DFT results

rock-salt magnesium selenide, -4.5% [111] uniaxial strain, lateral dimensions fixed by DFT (PBEsol) (remark: without LO-TO splitting) -> highest optical phonon frequency at Γ 217 cm^-1
Au3NbSeS2Te (Cm) by revTPSS (remark: doubtful: it includes the strain energy of another functional's geometry) -> enthalpy of formation -0.2 eV atom⁻¹
Li2PbGeS3Se (Cm), +2% biaxial strain in the (010) plane, other dimensions held by HISS -> calculated energy gap 3.0 eV
chalcopyrite-type CuPN2 by DFT (r2SCAN) -> atomic volume 10 Å^3/atom